Simulation summary

A two-dimensional crystal of CdPSe3 [R-3] (2-layer slab) was studied in LDA, where its cleaving energy equals 0.18 J/m2.

A two-dimensional crystal of carbon was studied in GGA-PBEsol, where its E_vac − EF equals 4.31 eV.

The (110) surface of CoPd [Pmmm] (6.4 Å film) was studied in MEAM (force field), where its specific surface energy equals 1.73 J/m2.

The (001) surface of GeSi3 [P2/m] (13.4 Å slab, dangling bonds saturated with H) was studied in GGA-PBEsol (remark: doubtful), where its surface energy referenced to the bulk and molecular H2 equals 0.238 J/m2.

Within GGA-PBE, the (001) surface of B19 IrW (14.6 Å thick) is found to have an E_vac − EF of 5.08 eV.

A neutral interstitial O atom (O_i) in palladium [Fm-3m] (calculated in a cell of 27 atoms) was studied in GGA-PBE, where its maximum host-atom displacement equals 0.220 Å.

The (11-20) surface of NbMoN2 [P-6m2] (4.3 Å film) was studied in GGA-PBEsol, where its mean nearest-neighbor separation equals 2.077 Å, its slab thickness d between the centres of the outermost atoms equals 2.756 Å and its shortest interatomic distance equals 2.039 Å.

The (110) surface of zinc-blende silicon carbide (7.7 Å slab, dangling bonds saturated with H) was studied in GGA-PBEsol, where its ionization potential equals 5.11 eV.

Measurements on SnSe (Pnma) find a smallest direct gap of 1.2 eV (orthorhombic, 300 K). orthorhombic tin selenide [Pnma] was studied in optB88-vdW, where its computed minimum direct band gap equals 0.793 eV.

Within r2SCAN+SOC, a neutral vacancy on the Zr sublattice (VZr) in C3Ti2Zr [P-3m1] (calculated in a cell of 24 atoms) is found to have a near-Fermi-level density of states (DOS, window half-width ≈ 0.4 eV) of 0.279 states/eV per atom.

Within PET-OMAD-S (machine-learned potential), AsGa2P2Sb [Imm2] is found to have a volume of 22.2 A^3/atom.

Within MACE-MPA-0 (machine-learned potential), a neutral Si-on-Nb antisite in NbSiC2 [P3m1] (36-atom cell, from the pure elements) is found to have a formation enthalpy of 0.00 eV.